r²SCAN run on a-InGaZnO4, O atom (bonded to 1 In, 1 Ga and 1 Zn; 2.73 Å from the defect) at an O vacancy holding two H (charge +2; as one H on metal and a hydroxyl; the missing O was bonded to 3 In and 1 Zn; nearest metals In at 1.8 Å, Zn at 2.0 Å, In at 2.4 Å, In at 2.6 Å and Ga at 3.5 Å) (remark: such values missed their lab check; a learned potential made the glass; includes a lasting rearrangement of the glass) finished: oxygen-17 quadrupolar coupling C_Q = 4.40 MHz, asymmetry parameter of the nuclear quadrupole interaction = 0.68